Simulation summary

- interstitial oxygen near the interface of an Al2O3 layer on Ga-terminated GaAs(001), 0.7 Å into the GaAs from interface 2, the lower cation-terminated (001) face of GaAs against Al2O3, bonded to 4 Al at charge 0, bonded to 2 Al at charge -2: r2SCAN meta-GGA (remark: one site in one model; the defect moves or rebonds away from this site; its depth differs with its charge; the same calculation in HSE06 missed its lab check) thermodynamic charge-state transition energy (0/-2) from the valence band top of GaAs 0.49 eV